{"formula": "tetragonal ordered CdSe₀.₅Te₀.₅", "sg": "P4̄m2", "case": "+3% uniaxial strain along [100], other dimensions held", "xc": "DFT-LDA", "remark": "doubtful: the gap is so narrow that the bands may be inverted", "mean electron mass [m_e]": 0.03}
{"formula": "trigonal F₆Na₂Zr", "sg": "P3̄1m", "xc": "PET-MAD-S 1.6 (machine-learned potential)", "energy of formation [eV/atom]": -3.66}